Calculated properties

Crystal  Symmetry  System  Theory  Remark  Result
PbCd2SeTe2  P3m1  at the lattice parameters of PbGe2SeTe2  DFT (LDA)  -  DOS within ~0.2 eV of EF 0.181 states/eV per atom
A-Gd2O3  -  -3.6% isotropic strain within the (10-10) plane  PET-OMat-S (machine-learned potential)  -  energy relative to the unstrained structure 14.05 meV per atom; mean in-plane stress (negative in compression) -4.596 GPa
Sr2GaNbO6  I4/m  -  MS1  doubtful  hole effective mass (harmonic mean over directions) 1.452 m₀
Al3B2P3Sb2  R3m  on the lattice of Al3B2P3As2  r2SCAN+SOC  -  calculated bandgap 0.0 eV
LaCO3F  P-62m  -  DFT (PBEsol)  -  calculated Eg (direct) 4.338 eV
SiC  Cm  under an applied pressure of 3 GPa  PET-OMAD-S (machine-learned potential)  -  lowest zone-center optical phonon frequency (negative if imaginary) 228.7 cm⁻¹
BiSb3Te6  Pm  -  DFT (LDA)  -  enthalpy of formation -0.1 eV/atom
Y2NiAg  Amm2  at the lattice parameters of Y2PtAg  BLYP  -  DOS within ~0.2 eV of EF 0.745 states/eV per atom; mean magnitude of the group velocity on the Fermi surface 3.919 10⁵ m/s
BiAlO3  Cm  -  AK13  -  calculated Eg (direct) 3.779 eV
AlBAs2  P-4m2  +0.5% biaxial strain in the (001) plane  DFT (r2SCAN)  -  unit-cell parameter a 3.678 Å; c 5.400 Å; volumetric mass density 4.266 g/cm³; average nearest-neighbor distance 2.228 Å; smallest first-neighbour distance of boron 2.170 Å; distance from boron to the furthest atom in its first coordination sphere 2.170 Å
CaMgSe2  R-3m  -  PET-OMAD-S (machine-learned potential)  -  atomic volume 23 Å3/atom
YZrF6  Fm-3m  +1.5% uniaxial strain along [110], other dimensions held  DFT (PBEsol)  without LO-TO splitting  highest-frequency Γ mode without LO–TO splitting 519 cm⁻¹
CuAlSTe  Cc  +3% biaxial strain in the (001) plane  PET-OMAD-S+D3(BJ) (machine-learned potential)  -  atomic volume 22 Å3/atom
Au4Sc  I4/m  -  DFT (r2SCAN)  -  DOS within ~0.2 eV of EF 0.266 states/eV per atom; Drude plasma energy ħω_p averaged over directions 4.768 eV; Drude plasma frequency for light polarized in the basal plane 4.786 eV; intraband plasma frequency ωp (E ∥ c) 4.731 eV; orientationally averaged ρλ figure of merit 16.22 10⁻¹⁶ Ω m²; in-plane ρλ product 16.54 10⁻¹⁶ Ω m²
WSi2C3  P63mc  -  DFT (PBEsol)  -  atomic volume 11 Å3/atom
Na3AuSe2  R-3c  -  WC  -  me* 0.29 m₀
Rb2NbSeBr3Cl2  Fmm2  -  DFT (PBEsol)  -  atomic volume 30 Å3/atom
Ti4MoWAl6  C2/m  -  PET-OMat-S (machine-learned potential)  without LO-TO splitting  highest-frequency Γ mode without LO–TO splitting 348 cm⁻¹
AgAlSeTe  Cc  -  LAK  -  enthalpy of formation -0.6 eV/atom
BaPdBiO6  P312  -  DFT (PBEsol)  -  atomic volume 16 Å3/atom
Zn3AgCu2  P4/mmm  -  DFT (r2SCAN)  -  enthalpy of formation -0.1 eV/atom
Na3Ca3P2Sb  P-62m  -  r2SCAN+D3(BJ)  -  enthalpy of formation -1.0 eV/atom
Ca2Pd3Au  R-3m  -  MACE-MPA-0 (machine-learned potential)  -  atomic volume 20 Å3/atom
Ti2NbAl9  P-3m1  -  DFT (LDA)  -  DOS within ~0.4 eV of EF 0.553 states/eV per atom; enthalpy of mixing ΔH_mix from the Pm-3m end members TiAl3 and NbAl3 0.076 meV per atom